Calculated properties

At the r2SCAN+rVV10 level, the etch step (*F)(*PH)GaF2 → the surface without it + GaF3(g) (GaF3 leaving; once the site has reacted with 3 HF) on bare (110) facet of GaP (1.25 nm^2 surface supercell) shows a ZPVE correction to the reaction energy to the isolated products of -0.04 eV. At the HSE06-D3(BJ)//r2SCAN+rVV10 level, the reaction O-H* + Sn(tBu)(NMe2)3 → O-Sn(tBu)(NMe2)2* + HNMe2 (first ligand exchange) on hydroxylated α-Al2O3(0001), with 15.3 bridging OH per nm² (slab area 1.37 nm² per cell) (remark: other bonds change too) shows a computed thin-slab band gap including surface states after the reaction and removal of any gaseous product of 4.74 eV, a highest occupied level of the slab relative to the vacuum level after the reaction and removal of any gaseous product of -5.49 eV and a slab LUMO energy relative to vacuum after the reaction step (any gaseous product removed) of -0.76 eV.